Simulation summary

With DFT-r2SCAN, we obtain for PrGa2Al2 (space group I4/mmm) (remark: 4f levels left out) a computed band gap of 0.0 eV.